Computed values

| Formula | Symmetry | Functional | Formation energy from the elements [eV/atom] |
|---|---|---|---|
| TlCsSe | Pnma | PBE | -0.8 |
| GaCu4 | I4/m | r2SCAN | -0.1 |